Q: What does DFT-PBEsol give for Sn2AuCu2Ag (#107)?
A: The density of electronic states g(E) within roughly 0.2 eV on either side of the Fermi level is 0.314 states/eV per atom.

Q: What does DFT-r2SCAN give for V_O[0] (site 5 of 6) in Ga3InO6 (#8) (30-atom cell, from the pure elements) (remark: doubtful: it includes the strain energy of another functional's geometry)?
A: The E_form is 4.88 eV.

Task: estimate the DFT-PBEsol result for As_Ge in Si2CGe (#156) (1 in 9).
Answer: density of electronic states g(E) within roughly 0.4 eV on either side of the Fermi level 0.243 states/eV per atom

Task: estimate the rev-vdW-DF2 result for Bi substituting for Te in PtMoSe3Te (P3m1) (1 in 4).
Answer: a-axis lattice constant 3.503 angstrom, c lattice constant 12.44 angstrom, average distance from the dopant site to its 3 nearest neighbors 2.877 angstrom and volume change per atom -1.414 %

Task: estimate the PET-OMat-S (machine-learned potential) result for GaSc2N3 (#36).
Answer: mean atomic volume 13.0 Å³/atom

Task: estimate the DFT (LDA) result for a 2D slab of HgSnS2 (#160) (1 layer).
Answer: ΔEf -0.13 eV atom⁻¹

Task: estimate the HSE06@PBE result for BAlN2 (#31).
Answer: calculated minimum direct band gap 5.995 eV

Q: What does DFT-PBE give for V_Al[0] (8-fold site) in Al5NiCo4 (#83) (30-atom cell, from the pure elements)?
A: The E_form is 3.02 eV.

Experiment gives HfN (Fm-3m) a work function of 3.7 eV.
Q: What does DFT (LDA) give for the (001) surface of rocksalt HfN (#225) (11.3 Å film)?
A: The workfunction is 2.54 eV.

Task: estimate the DFT-PBE result for v_W[0] in VWN2 (#194) (32-atom cell, from the pure elements).
Answer: E_form 0.54 eV

Q: What does DFT-PBEsol give for the (010) surface of Ca2Ge2Se3Te3 (#8) (4.8 Å film)?
A: The average nearest-neighbor distance is 2.629 angstrom, the slab thickness between the outermost nuclei is 3.475 angstrom and the shortest interatomic distance is 2.420 angstrom.

Task: estimate the DFT-r2SCAN result for Al3Ag3TaTi (#25).
Answer: density of electronic states g(E) within roughly 0.4 eV on either side of the Fermi level 0.678 states/eV per atom

Q: What does DFT-PBEsol give for vanadium at the zirconium position (site 2 of 2) in TaZrC2 (#164) (1 in 9)?
A: The density of electronic states g(E) within roughly 0.4 eV on either side of the Fermi level is 0.286 states/eV per atom.

Q: What does DFT-PBE give for the (11-20) surface of Ge3C (#160) (3.7 Å film)?
A: The VBM depth below vacuum is 4.57 eV.

Q: What does MS2 give for a 2D slab of 3R-TaS2 (2 layers)?
A: The density of electronic states g(E) within roughly 0.2 eV on either side of the Fermi level is 0.779 states/eV per atom.

Q: What does DFT-PBEsol give for the (111) surface of Cd3Au (#221) (9.8 Å film)?
A: The average nearest-neighbor distance is 2.935 angstrom, the slab thickness between the outermost nuclei is 7.701 angstrom and the shortest interatomic distance is 2.916 angstrom.

Task: estimate the r2SCAN+D3(BJ) result for In2SbI (#186).
Answer: a-axis lattice constant 4.573 angstrom, c lattice constant 17.84 angstrom, ρ 4.918 g cm⁻³, average nearest-neighbor distance 2.912 angstrom and average interlayer spacing 8.918 angstrom

Task: estimate the DFT-PBE result for NbTa2TiO8 (#12).
Answer: ρ 7.426 g cm⁻³, average nearest-neighbor distance 2.033 angstrom, a-axis lattice constant 9.735 angstrom, unit-cell parameter b 5.960 angstrom, c lattice constant 4.861 angstrom and ∠(a, c) of the conventional cell 90.61 °

Task: estimate the PBE+D3(BJ) result for Se_Br in cubic SnCs2Br6 (16.7% Se).
Answer: net spin magnetization integrated over the cell 1 μB and largest single-site spin moment (m_max) 0.847 μB

Q: What does DFT-PBE give for the (11-20) surface of ZrHf (#187) (11.1 Å film)?
A: The workfunction is 3.07 eV.

Q: What does Stillinger-Weber (force field) give for Cd4Se3S (Cm)?
A: The mean atomic volume is 26.9 Å³/atom.

Q: What does HSE06@PBE give for the (010) surface of GaAlAs2 (Cm) (8.0 Å film)?
A: The VBM depth below vacuum is 5.54 eV.

Q: What does rSCAN give for the (110) surface of thortveitite-type V2Cd2O7 (16.3 Å film) (remark: doubtful: it includes the strain energy of another functional's geometry)?
A: The surface energy σ is 0.53 J/m2.

Q: What does DFT-PBEsol give for F substituting for O in HfGeO4 (I41/a) (1 in 16)?
A: The a-axis lattice constant is 4.919 angstrom, the c lattice constant is 10.46 angstrom, the average nearest-neighbor distance at the doped site is 2.083 angstrom and the volume change per atom is 2.537 %.